crystal	method	result
4H-SiC:Al ([Al] = 10^18.65 cm⁻³, growth temperature 1700 °C, anion share 1)	HSE06 defect energies in mass action	log10 of the free hole concentration p in cm⁻³ 17.53; log10(compensating charge concentration [cm^-3]) 13.42; supersaturation Δμ -0.731 eV
ZnTe co-doped with 10^15.87 cm⁻³ Na and 10^16 cm⁻³ Cl and grown at 475 °C with an anion share of 0.45	r2SCAN	log10 of the free hole concentration p in cm⁻³ 16.48; thermal ionisation energy of the acceptor 0.0447 eV; supersaturation Δμ 0.352 eV